Relaxed structures from a DFT study of a Si vacancy near the interface of HfO2/SiO2 on Si0.5Ge0.5(001) strained to Si

They can include metastable forms and reference structures, such as a clean host or a free molecule. Learned potentials proposed many of the starting structures, and made any amorphous part.

A periodic cell (Ge40H4Hf33O130Si81, charge +2), relaxed in r2SCAN:
288
Lattice="10.8885 0 0 0 10.8885 0 1.0953 -0.3708 38.3968" pbc="T T T"
O 2.832 2.727 0.047
Si 4.021 3.843 0.14
O 8.333 8.096 0.085
Si 9.461 9.263 0.113
Si 1.576 1.715 0.242
Si 1.963 7.04 0.209
Si 4.019 9.45 0.193
Si 7.214 6.95 0.316
Si 7.464 1.784 0.4
Si 9.082 3.61 0.413
Si 0.196 8.105 1.431
Si 2.819 0.079 1.509
Si 5.635 2.722 1.54
Ge 5.613 8.249 1.487
Si 8.463 0.03 1.565
Ge 10.919 2.771 1.642
Si 3.013 5.475 1.557
Si 8.283 5.393 1.697
Si 4.247 1.366 2.91
Ge 1.512 4.165 2.907
Si 9.745 6.792 2.92
Ge 1.518 9.503 2.889
Ge 7.004 9.598 2.94
Ge 4.331 6.858 2.952
Ge 9.728 1.312 3.102
Ge 6.902 4.062 3.073
Si 2.897 2.767 4.272
Si 2.917 8.176 4.345
Si 8.363 8.155 4.313
Si 5.562 0.003 4.365
Si 0.168 5.472 4.368
Ge 0.249 -0.039 4.474
Si 8.352 2.732 4.459
Ge 5.572 5.482 4.483
Ge 1.8 6.554 5.716
Ge 1.622 1.446 5.798
Ge 6.912 1.389 5.771
Si 9.752 4.112 5.793
Ge 3.87 4.362 5.772
Ge 7.01 6.85 5.824
Ge 9.721 9.442 5.791
Si 4.243 9.501 5.777
Ge 5.445 2.893 7.138
Si 2.94 0.011 7.209
Si 8.349 0.013 7.19
Si 0.334 2.902 7.238
Si 8.381 5.443 7.216
Ge 0.335 7.998 7.172
Si 5.45 8.036 7.246
Si 9.757 1.431 8.536
Ge 4.257 1.407 8.613
Ge 6.953 4.115 8.591
Ge 1.906 4.431 8.591
Ge 9.724 6.793 8.629
Ge 1.568 9.522 8.591
Ge 6.955 9.465 8.557
Si 4.009 6.56 8.67
Si 10.997 -0.014 9.943
Ge 5.677 0.029 10.027
Si 8.336 2.699 9.954
Si 2.982 2.845 10.042
Si 5.565 5.426 10.041
Si 2.91 8.146 10.022
Si 8.36 8.19 10.031
Ge 11.138 5.456 10.073
Ge 1.541 1.381 11.205
Ge 9.639 4.074 11.369
Ge 6.968 6.81 11.382
Ge 4.309 9.509 11.39
Si 9.677 9.554 11.436
Ge 7.039 1.387 11.494
Si 4.328 4.094 11.526
Ge 1.557 6.882 11.495
Si 2.924 0.101 12.663
Ge 11.05 2.645 12.725
Si 2.971 5.516 12.847
Si 8.312 5.465 12.843
Si 11.027 8.215 12.845
Si 8.332 -0.05 12.919
Si 5.65 2.731 12.928
Ge 5.676 8.178 12.936
Ge 1.548 4.081 14.025
Ge 1.616 9.621 14.042
Si 4.25 1.31 14.181
Ge 9.748 1.286 14.248
Si 9.69 6.822 14.188
Ge 6.987 4.119 14.34
Ge 4.2 6.888 14.38
Ge 7.035 9.528 14.491
Si 2.634 2.523 15.402
Si 10.912 5.229 15.388
Si 8.72 2.97 15.543
Si 5.061 10.448 15.548
Si 0.547 0.194 15.55
Si 3.258 8.799 15.559
Si 5.834 5.775 15.689
Si 8.264 7.829 15.805
O 1.555 1.413 15.921
O 9.838 4.101 15.956
O 7.046 6.787 16.074
H 0.792 5.882 16.466
O 3.089 3.322 16.727
H 5.324 0.033 16.935
O 8.192 2.182 16.852
O 11.208 10.259 16.933
O 2.483 8.675 17.008
O 5.1 5.433 17.082
O 8.955 8.066 17.263
Si 1.292 9.362 17.913
O 6.502 3.577 18.166
Si 2.608 3.366 18.29
O 10.054 5.893 18.3
Si 7.869 2.724 18.362
O 1.087 3.972 18.371
Si 5.33 4.647 18.482
Si 9.808 7.477 18.543
O 11.244 8.224 18.555
O 9.252 3.462 18.809
O 2.691 1.87 18.859
O 3.845 4.187 18.968
Si 10.528 4.484 18.987
O 1.99 10.252 19.05
O 7.42 1.524 19.308
O 5.97 5.57 19.631
Si 2.099 0.766 19.877
O 9.011 7.728 19.945
O 0.6 1.293 20.22
O 6.689 10.071 20.301
O 10.762 4.742 20.543
Si 7.55 0.544 20.587
O 9.157 0.282 20.709
O 2.98 0.596 21.202
Si 6.423 5.193 21.152
Si 10.405 1.044 21.376
O 7.868 4.526 21.38
Si 9.223 7.998 21.547
Hf 6.023 8.814 21.657
O 5.318 4.157 21.765
O 6.427 6.672 21.832
O 10.413 8.952 21.858
O 7.12 1.199 21.985
O 3.287 5.757 21.978
O 10.049 2.428 22.213
Hf 9.746 4.471 22.168
O 4.171 8.232 22.173
O 9.346 6.587 22.392
O 7.896 8.591 22.378
O 2.886 3.142 22.493
Si 3.92 4.368 22.521
O 1.576 7.693 22.461
O 11.037 0.276 22.655
Si 3.043 7.187 22.681
O 5.402 10.294 22.905
Hf 3.188 1.039 23.132
Hf 0.716 9.23 23.431
O 11.325 4.821 23.462
O 2.602 9.956 23.601
Hf 7.615 6.656 23.666
Hf 6.607 0.852 23.877
O 4.938 1.972 23.917
O 1.609 1.811 24.044
O 6.502 5.024 24.132
O 3.866 4.61 24.174
Hf 10.457 1.537 24.285
O 8.433 1.99 24.328
O 8.891 4.87 24.261
O 5.907 7.634 24.347
O 3.377 7.218 24.357
Hf 1.873 3.828 24.494
Hf 4.455 9.203 24.454
O 11.492 7.826 24.969
Hf 10.461 6.032 25.059
O 8.768 7.46 25.111
O 10.661 10.598 25.05
O 6.243 10.15 25.218
Hf 7.529 3.614 25.33
Hf 5.068 5.934 25.299
O 3.738 0.341 25.367
O 11.025 3.079 25.573
O 1.41 5.48 25.787
O 6.611 1.674 25.878
Hf 4.573 2.208 26.054
O 2.742 3.008 26.215
O 5.616 4.019 26.24
Hf 2.181 7.319 26.326
O 3.741 8.776 26.351
O 6.73 6.272 26.633
O 3.788 6.03 26.823
O 8.627 9.769 26.844
O 9.817 5.99 26.93
Hf 6.841 -0.252 27.086
Hf 8.324 7.588 27.106
Hf 10.545 10.42 27.103
O 1.477 0.777 27.164
O 8.022 3.756 27.223
O 1.301 9.117 27.183
Hf 3.04 10.476 27.221
O 9.947 1.454 27.343
Hf 0.959 2.716 27.471
O 4.714 0.881 27.671
O 6.527 8.801 27.875
Hf 6.532 4.913 28.203
O 9.996 7.939 28.343
O 1.963 6.898 28.386
O 7.292 1.125 28.515
O 10.413 3.909 28.524
O 2.266 3.785 28.635
Hf 8.899 2.491 28.69
O 4.929 3.651 28.752
Hf 3.397 5.469 28.801
O 8.044 6.167 28.865
Hf 9.976 5.85 29.067
O 5.246 6.375 29.163
O 2.788 9.714 29.178
O 10.642 10.331 29.189
Hf 0.855 8.508 29.29
Hf 5.622 1.876 29.515
O 0.947 1.862 29.665
O 7.317 3.463 29.719
Hf 5.795 8.312 29.702
O 5.431 10.463 29.965
O 3.757 1.497 30.219
O 11.088 6.934 30.438
Hf 2.382 2.959 30.51
O 9.295 1.875 30.592
O 2.933 5.109 30.695
O 7.408 8.191 30.688
Hf 3.63 10.35 30.824
Hf 10.92 0.485 30.895
O 9.553 4.657 31.06
O 4.425 8.454 31.203
O 0.942 9.356 31.202
O 5.875 2.494 31.557
Hf 7.949 3.233 31.702
O 1.971 0.852 31.916
O 1.08 3.686 31.963
Si 10.599 4.495 32.268
Si 7.73 8.399 32.255
O 3.522 3.375 32.389
O 7.1 4.916 32.401
Hf 11.18 7.859 32.44
O 9.189 7.839 32.54
O 9.903 0.084 32.592
O 2.41 7.208 32.578
O 7.476 9.948 32.626
Si 4.852 2.595 32.825
Hf 2.532 5.18 32.758
O 11.251 5.805 32.941
O 7.829 1.705 32.962
O 3.242 9.833 33.012
O 6.519 7.584 33.074
Si 8.429 0.239 33.226
O 4.282 1.12 33.226
Si 2.773 0.468 33.297
O 4.743 5.935 33.26
Hf 4.079 7.946 33.255
O 9.793 3.564 33.373
Si 6.392 5.932 33.4
O 5.454 3.317 34.167
O 11.223 8.708 34.251
O 1.943 0.768 34.619
O 2.446 5.186 34.734
O 7.199 5.834 34.826
O 8.289 0.05 34.858
Si 10.002 3.42 35.023
O 3.441 7.611 35.136
O 11.521 2.868 35.407
O 8.811 2.501 35.593
O 9.668 4.902 35.569
O 9.28 7.458 35.585
Si 1.971 1.942 35.735
O 3.502 2.529 35.674
Si 5.128 2.783 35.677
Si 2.461 6.448 35.733
Si 10.781 8.127 35.671
Si 7.824 1.23 35.848
O 6.212 1.558 35.834
Si 8.515 6.041 35.757
O 11.851 6.983 36.078
O 10.822 9.214 36.931
O 5.457 3.771 36.952
O 1.882 1.228 37.202
O 2.89 5.872 37.211
O 7.917 5.937 37.279
H 5.688 9.648 37.346
O 8.137 0.756 37.365
H 10.662 3.703 37.498
O 4.003 7.943 38.22

A periodic cell (Ge40H4Hf33O130Si81, charge +4), relaxed in r2SCAN:
288
Lattice="10.8885 0 0 0 10.8885 0 1.0953 -0.3708 38.3968" pbc="T T T"
O 2.844 2.745 0.125
Si 4.026 3.861 0.139
Si 9.463 9.269 0.118
Si 1.972 7.031 0.206
O 8.324 8.12 0.182
Si 4.044 9.45 0.225
Si 1.582 1.735 0.256
Si 7.221 6.947 0.333
Si 7.484 1.805 0.399
Si 9.128 3.628 0.428
Si 2.838 0.099 1.543
Si 0.213 8.1 1.477
Si 8.458 0.038 1.605
Si 5.645 2.746 1.581
Si 3.002 5.465 1.626
Ge 5.607 8.225 1.56
Ge 0.061 2.796 1.713
Si 8.319 5.396 1.726
Ge 1.543 9.511 2.897
Si 4.245 1.401 2.957
Ge 1.549 4.159 3.025
Ge 4.292 6.848 3.023
Si 9.771 6.787 2.959
Ge 7.008 9.594 2.973
Ge 9.736 1.315 3.121
Ge 6.915 4.089 3.084
Si 8.386 8.16 4.345
Si 5.564 0.021 4.391
Si 2.908 2.734 4.431
Si 2.914 8.224 4.42
Si 8.348 2.735 4.468
Si 0.17 5.476 4.457
Ge 5.601 5.485 4.533
Ge 0.259 10.836 4.49
Ge 6.96 1.353 5.781
Si 9.724 4.084 5.823
Ge 1.569 6.837 5.806
Ge 7.052 6.854 5.848
Si 4.262 9.544 5.836
Ge 9.675 9.517 5.817
Ge 1.607 1.337 5.916
Ge 4.165 4.158 5.901
Si 8.357 0.045 7.211
Ge 5.584 2.721 7.228
Si 11.067 2.739 7.239
Si 8.362 5.411 7.22
Si 5.643 8.218 7.235
Ge 11.048 8.136 7.272
Si 2.918 5.637 7.378
Si 2.912 10.77 7.358
Si 9.697 1.373 8.596
Ge 1.551 4.143 8.612
Ge 6.972 4.091 8.625
Ge 7.04 9.559 8.61
Ge 4.246 1.341 8.661
Ge 9.649 6.774 8.653
Si 4.343 7.01 8.783
Ge 1.524 9.341 8.85
Si 10.955 -0.038 10.023
Si 8.313 2.68 10.025
Si 2.932 2.804 10.026
Si 5.607 5.461 10.041
Ge 5.602 -0.055 10.092
Ge 11.103 5.501 10.106
Si 8.35 8.19 10.068
Ge 4.205 9.072 11.062
Ge 1.549 1.331 11.237
Ge 1.609 7.179 11.211
Ge 9.638 4.075 11.414
Ge 7.012 6.767 11.429
Ge 6.957 1.379 11.518
Si 4.265 4.148 11.452
Si 9.615 9.567 11.49
Si 2.952 -0.092 12.539
Si 2.926 5.656 12.688
Ge 11.073 2.635 12.751
Si 11.009 8.212 12.808
Si 8.263 -0.044 12.936
Si 5.572 2.76 12.895
Si 8.316 5.434 12.917
Ge 5.652 8.127 12.917
Ge 1.552 4.179 13.937
Ge 1.609 9.582 14.013
Si 4.207 1.244 14.07
Ge 9.723 1.273 14.222
Si 9.712 6.818 14.193
Ge 6.948 4.076 14.348
Ge 4.164 6.878 14.345
Ge 6.977 9.523 14.473
Si 2.631 2.55 15.318
Si 10.925 5.231 15.405
Si 0.544 0.202 15.526
Si 5.032 10.469 15.537
Si 8.719 2.943 15.567
Si 3.241 8.794 15.573
Si 5.812 5.754 15.693
O 1.499 1.48 15.796
Si 8.257 7.82 15.803
O 9.842 4.085 15.905
O 7.048 6.756 16.003
H 0.821 5.843 16.489
O 3.073 3.317 16.657
H 5.291 0.099 16.907
O 8.206 2.152 16.866
O 11.255 10.278 16.906
O 2.487 8.668 17.016
O 5.072 5.473 17.082
O 8.925 8.059 17.256
Si 1.296 9.365 17.928
O 6.524 3.62 18.077
Si 2.599 3.347 18.243
O 1.086 3.975 18.329
O 10.053 5.894 18.267
Si 7.863 2.741 18.37
Si 5.33 4.647 18.472
Si 9.793 7.471 18.545
O 11.222 8.229 18.516
O 2.664 1.839 18.778
O 9.258 3.471 18.779
O 3.849 4.144 18.915
Si 10.534 4.489 18.98
O 1.982 10.245 19.064
O 7.365 1.579 19.33
O 5.961 5.556 19.625
Si 2.101 0.779 19.871
O 9.003 7.727 19.936
O 0.609 1.316 20.213
O 6.686 10.094 20.293
O 10.769 4.755 20.526
Si 7.544 0.566 20.59
O 9.157 0.325 20.653
O 3.003 0.635 21.178
Si 6.427 5.203 21.155
Si 10.399 1.066 21.362
O 7.875 4.537 21.355
Si 9.223 8.013 21.544
Hf 6.022 8.839 21.664
O 5.323 4.168 21.767
O 6.434 6.689 21.816
O 10.422 8.965 21.823
O 7.14 1.202 21.999
O 3.295 5.772 21.974
O 10.046 2.449 22.197
Hf 9.749 4.49 22.169
O 4.171 8.247 22.158
O 9.346 6.603 22.384
O 7.901 8.612 22.371
O 2.893 3.159 22.491
Si 3.926 4.385 22.526
O 1.579 7.709 22.45
O 11.012 0.288 22.641
Si 3.046 7.203 22.675
O 5.396 10.317 22.908
Hf 3.196 1.058 23.127
Hf 0.716 9.243 23.417
O 11.327 4.837 23.455
O 2.598 9.979 23.583
Hf 7.614 6.677 23.665
Hf 6.61 0.866 23.891
O 4.94 1.988 23.923
O 1.608 1.824 24.029
O 6.504 5.044 24.134
O 3.868 4.628 24.176
O 8.893 4.884 24.248
Hf 10.456 1.551 24.277
O 8.435 2.01 24.331
O 5.906 7.654 24.337
O 3.378 7.238 24.351
Hf 1.874 3.842 24.49
Hf 4.45 9.223 24.457
O 11.492 7.842 24.959
O 10.667 10.617 25.048
Hf 10.461 6.047 25.056
O 8.768 7.473 25.11
O 6.239 10.163 25.225
Hf 7.532 3.631 25.334
Hf 5.068 5.953 25.301
O 3.734 0.354 25.367
O 11.026 3.093 25.569
O 1.409 5.495 25.783
O 6.613 1.689 25.884
Hf 4.573 2.226 26.056
O 2.739 3.023 26.213
O 5.615 4.037 26.243
Hf 2.177 7.335 26.322
O 3.738 8.789 26.35
O 6.728 6.29 26.638
O 3.785 6.046 26.826
O 8.631 9.782 26.843
O 9.816 6.002 26.929
Hf 6.846 -0.241 27.091
Hf 8.325 7.602 27.106
Hf 10.547 10.44 27.1
O 1.478 0.795 27.176
O 8.02 3.768 27.231
O 1.298 9.132 27.184
Hf 3.041 10.492 27.221
O 9.949 1.473 27.349
Hf 0.956 2.733 27.464
O 4.71 0.9 27.677
O 6.536 8.813 27.886
Hf 6.529 4.928 28.205
O 9.996 7.947 28.349
O 1.948 6.904 28.386
O 7.289 1.136 28.523
O 10.411 3.921 28.534
O 2.265 3.795 28.642
Hf 8.896 2.505 28.693
O 4.926 3.662 28.76
Hf 3.391 5.485 28.798
O 8.045 6.176 28.871
Hf 9.977 5.865 29.063
O 5.241 6.39 29.169
O 2.789 9.718 29.178
O 10.643 10.343 29.194
Hf 0.855 8.524 29.287
Hf 5.618 1.886 29.514
O 0.945 1.874 29.687
O 7.312 3.473 29.73
Hf 5.802 8.323 29.709
O 5.421 10.464 29.969
O 3.758 1.504 30.241
Hf 2.384 2.971 30.513
O 11.081 6.954 30.454
O 9.286 1.88 30.604
O 2.927 5.13 30.703
O 7.412 8.205 30.708
Hf 3.621 10.354 30.824
Hf 10.917 0.497 30.898
O 9.552 4.658 31.085
O 4.431 8.461 31.223
O 0.957 9.371 31.207
O 5.885 2.489 31.574
Hf 7.95 3.238 31.701
O 1.973 0.863 31.942
O 1.091 3.699 31.98
Si 10.608 4.505 32.283
Si 7.735 8.419 32.271
O 3.535 3.396 32.395
O 7.11 4.919 32.431
Hf 11.182 7.869 32.428
O 9.912 0.094 32.612
O 2.415 7.225 32.602
O 9.194 7.866 32.574
O 7.476 9.968 32.65
Si 4.857 2.607 32.831
Hf 2.538 5.195 32.75
O 7.845 1.731 33.006
O 11.256 5.819 32.955
O 3.257 9.848 33.038
O 6.529 7.598 33.097
Si 8.438 0.255 33.238
Si 2.779 0.48 33.313
O 4.281 1.15 33.28
O 4.751 5.948 33.281
Hf 4.092 7.963 33.253
O 9.817 3.578 33.409
Si 6.399 5.946 33.411
O 5.455 3.334 34.183
O 11.249 8.698 34.27
O 1.956 0.777 34.651
O 2.449 5.189 34.749
O 8.301 0.062 34.882
O 7.209 5.848 34.85
Si 10.018 3.433 35.042
O 3.464 7.622 35.168
O 11.532 2.884 35.458
O 8.836 2.516 35.647
O 9.68 4.907 35.621
O 9.3 7.462 35.642
Si 1.98 1.956 35.749
O 3.513 2.539 35.739
Si 5.134 2.796 35.679
Si 2.483 6.455 35.728
Si 10.808 8.118 35.677
Si 8.525 6.047 35.766
Si 7.838 1.249 35.851
O 6.227 1.587 35.878
O 11.883 6.996 36.14
O 5.457 3.792 36.972
O 10.83 9.213 36.957
O 1.88 1.252 37.241
O 2.924 5.865 37.224
O 7.923 5.949 37.307
O 8.14 0.77 37.39
H 5.724 9.623 37.374
H 10.749 3.734 37.536
O 4.023 7.939 38.303

A periodic cell (Ge40H4Hf33O130Si81, charge +4), relaxed in r2SCAN:
288
Lattice="10.8885 0 0 0 10.8885 0 1.0953 -0.3708 38.3968" pbc="T T T"
O 2.839 2.78 0.093
Si 4.034 3.881 0.104
O 8.312 8.141 0.138
Si 9.461 9.281 0.078
Si 1.587 1.759 0.223
Si 1.974 7.048 0.174
Si 4.04 9.466 0.167
Si 7.498 1.809 0.348
Si 7.222 6.958 0.298
Si 9.15 3.635 0.361
Si 0.203 8.117 1.432
Si 2.84 0.119 1.488
Si 5.662 2.742 1.521
Ge 5.611 8.253 1.51
Si 8.476 0.059 1.567
Si 3.015 5.492 1.582
Ge 0.061 2.816 1.683
Si 8.354 5.401 1.664
Ge 1.508 9.561 2.823
Si 4.259 1.401 2.898
Si 9.775 6.802 2.924
Ge 7.019 9.617 2.922
Ge 6.968 4.065 3.003
Ge 1.552 4.199 2.968
Ge 4.31 6.872 2.974
Ge 9.741 1.336 3.092
Si 5.591 0.037 4.348
Si 2.912 2.758 4.33
Si 8.382 8.184 4.3
Si 2.883 8.275 4.305
Si 0.17 5.486 4.425
Ge 5.662 5.467 4.415
Ge 0.248 -0.028 4.473
Si 8.364 2.743 4.463
Ge 1.6 6.873 5.719
Si 4.243 9.551 5.73
Ge 1.614 1.418 5.833
Ge 6.968 1.362 5.783
Si 9.718 4.119 5.826
Ge 4.212 4.152 5.767
Ge 7.027 6.87 5.782
Ge 9.672 9.509 5.799
Si 3.234 5.852 7.142
Si 5.309 7.919 7.087
Si 2.957 -0.012 7.214
Si 8.276 -0.043 7.215
Si 0.235 2.815 7.223
Ge 5.602 2.788 7.208
Si 8.34 5.472 7.216
Ge 0.218 8.166 7.231
Ge 1.752 4.312 8.507
Ge 6.831 9.356 8.525
Ge 4.264 1.392 8.626
Si 9.689 1.37 8.564
Ge 9.69 6.816 8.631
Ge 6.827 4.285 8.658
Ge 1.73 9.399 8.656
Si 11.05 -0.066 9.96
Si 8.28 2.754 9.976
Si 2.962 2.871 10.023
Si 3.224 7.872 10.047
Ge 5.661 -0.012 10.055
Ge 11.133 5.466 10.068
Si 5.313 5.723 10.092
Si 8.308 8.183 10.055
Ge 1.55 1.389 11.211
Ge 9.639 4.093 11.379
Ge 6.944 6.824 11.448
Ge 4.319 9.477 11.449
Si 9.67 9.545 11.43
Ge 7.024 1.385 11.495
Si 4.283 4.15 11.516
Ge 1.618 6.849 11.477
Si 2.909 0.099 12.686
Ge 11.055 2.652 12.74
Si 11.039 8.194 12.819
Si 8.334 -0.053 12.934
Si 5.624 2.749 12.905
Si 2.942 5.494 12.921
Si 8.309 5.46 12.88
Ge 5.704 8.208 13.023
Ge 1.606 9.6 14.044
Ge 1.517 4.073 14.078
Si 4.244 1.322 14.18
Ge 9.755 1.288 14.248
Si 9.709 6.822 14.193
Ge 6.969 4.104 14.344
Ge 4.195 6.902 14.407
Ge 7.049 9.562 14.549
Si 2.628 2.514 15.444
Si 10.896 5.234 15.451
Si 0.537 0.173 15.591
Si 8.704 2.955 15.583
Si 3.254 8.81 15.603
Si 5.06 10.487 15.59
Si 5.833 5.773 15.728
Si 8.283 7.832 15.841
O 1.563 1.379 15.926
O 9.8 4.109 15.962
O 7.067 6.776 16.042
H 0.789 5.881 16.518
O 3.088 3.318 16.749
O 8.181 2.153 16.871
O 11.195 10.226 16.949
H 5.306 0.093 16.971
O 2.474 8.673 17.031
O 5.096 5.453 17.11
O 8.967 8.051 17.285
Si 1.284 9.348 17.96
O 6.506 3.588 18.134
Si 2.605 3.361 18.326
O 10.047 5.873 18.3
Si 7.855 2.717 18.39
O 1.082 3.964 18.371
Si 5.334 4.645 18.511
Si 9.808 7.451 18.582
O 11.247 8.195 18.576
O 9.252 3.445 18.804
O 2.693 1.859 18.866
O 3.847 4.185 18.981
Si 10.524 4.468 19.012
O 1.983 10.255 19.065
O 7.377 1.531 19.328
O 5.987 5.565 19.643
Si 2.1 0.768 19.906
O 9 7.709 19.961
O 0.603 1.301 20.23
O 6.69 10.061 20.303
Si 7.546 0.534 20.599
O 10.764 4.737 20.555
O 9.159 0.295 20.677
O 2.99 0.588 21.215
Si 6.434 5.19 21.174
Si 10.397 1.045 21.38
O 7.877 4.516 21.375
Si 9.224 7.996 21.566
Hf 6.024 8.814 21.677
O 5.323 4.152 21.767
O 6.44 6.672 21.84
O 10.423 8.948 21.837
O 7.132 1.182 22
O 3.291 5.749 21.979
O 10.044 2.428 22.215
Hf 9.744 4.466 22.193
O 4.172 8.223 22.16
O 9.348 6.585 22.405
O 7.903 8.596 22.394
O 2.894 3.133 22.495
Si 3.925 4.362 22.527
O 1.578 7.688 22.457
O 11.018 0.269 22.656
Si 3.045 7.181 22.679
O 5.394 10.297 22.915
Hf 3.197 1.035 23.152
Hf 0.718 9.223 23.429
O 11.331 4.821 23.465
O 2.6 9.95 23.603
Hf 7.618 6.662 23.683
Hf 6.61 0.846 23.894
O 4.946 1.975 23.929
O 1.607 1.806 24.043
O 6.506 5.024 24.133
O 3.869 4.606 24.178
Hf 10.456 1.53 24.292
O 8.434 1.989 24.334
O 8.895 4.866 24.264
O 5.907 7.637 24.345
O 3.381 7.215 24.355
Hf 1.876 3.824 24.495
Hf 4.453 9.2 24.462
O 11.497 7.822 24.967
Hf 10.467 6.029 25.065
O 8.778 7.462 25.119
O 10.665 10.591 25.053
O 6.239 10.145 25.227
Hf 7.531 3.611 25.333
Hf 5.069 5.933 25.298
O 3.736 0.343 25.366
O 11.026 3.08 25.573
O 1.415 5.476 25.791
O 6.615 1.67 25.89
Hf 4.577 2.212 26.061
O 2.742 3.006 26.217
O 5.619 4.02 26.244
Hf 2.182 7.318 26.324
O 3.741 8.774 26.355
O 6.734 6.27 26.63
O 3.792 6.03 26.825
O 8.627 9.767 26.847
O 9.821 5.983 26.934
Hf 6.842 -0.258 27.093
Hf 8.325 7.588 27.11
Hf 10.544 10.418 27.101
O 1.474 0.777 27.169
O 8.024 3.752 27.227
O 1.3 9.115 27.182
Hf 3.038 10.477 27.217
O 9.947 1.453 27.339
Hf 0.958 2.716 27.465
O 4.711 0.881 27.676
O 6.533 8.79 27.878
Hf 6.532 4.912 28.2
O 9.998 7.935 28.344
O 1.957 6.891 28.386
O 7.292 1.118 28.524
O 10.413 3.902 28.53
O 2.265 3.781 28.639
Hf 8.898 2.487 28.685
O 4.927 3.643 28.75
Hf 3.396 5.467 28.794
O 8.046 6.162 28.866
Hf 9.977 5.846 29.059
O 5.245 6.369 29.165
O 2.787 9.706 29.172
O 10.642 10.328 29.192
Hf 0.859 8.508 29.281
Hf 5.62 1.871 29.506
O 0.949 1.856 29.675
O 7.314 3.459 29.72
Hf 5.801 8.303 29.698
O 5.425 10.445 29.959
O 3.761 1.488 30.234
O 11.085 6.936 30.445
Hf 2.386 2.953 30.506
O 9.291 1.871 30.598
O 2.934 5.112 30.698
O 7.415 8.184 30.69
Hf 3.626 10.339 30.815
Hf 10.92 0.483 30.891
O 9.55 4.654 31.063
O 4.427 8.442 31.208
O 0.959 9.357 31.199
O 5.883 2.481 31.559
Hf 7.951 3.226 31.69
O 1.974 0.851 31.932
O 1.085 3.687 31.964
Si 10.604 4.496 32.262
Si 7.734 8.403 32.253
O 3.527 3.376 32.392
O 7.108 4.912 32.406
Hf 11.181 7.854 32.413
O 9.908 0.079 32.598
O 2.412 7.209 32.588
O 9.191 7.851 32.56
O 7.471 9.953 32.621
Hf 2.534 5.181 32.739
Si 4.856 2.592 32.815
O 11.252 5.804 32.945
O 7.837 1.715 32.989
O 3.261 9.834 33.023
O 6.524 7.586 33.079
Si 8.431 0.239 33.215
Hf 4.091 7.947 33.237
Si 2.784 0.466 33.3
O 4.287 1.133 33.265
O 4.748 5.933 33.266
O 9.802 3.568 33.379
Si 6.396 5.934 33.391
O 5.464 3.325 34.158
O 11.252 8.697 34.245
O 1.963 0.764 34.638
O 2.444 5.18 34.736
O 7.207 5.836 34.827
O 8.29 0.042 34.856
Si 10.013 3.423 35.011
O 3.459 7.615 35.15
O 11.533 2.879 35.41
O 8.838 2.5 35.618
O 9.676 4.896 35.593
O 9.299 7.455 35.611
Si 10.804 8.117 35.649
Si 1.982 1.958 35.718
O 3.516 2.538 35.709
Si 5.138 2.794 35.654
Si 8.525 6.04 35.738
Si 2.475 6.45 35.709
Si 7.836 1.235 35.821
O 6.226 1.582 35.862
O 11.875 6.994 36.118
O 5.463 3.802 36.935
O 10.826 9.223 36.917
O 1.874 1.271 37.216
O 2.914 5.864 37.205
O 7.924 5.947 37.279
H 5.709 9.645 37.315
O 8.152 0.747 37.353
H 10.797 3.721 37.474
O 4.022 7.952 38.248
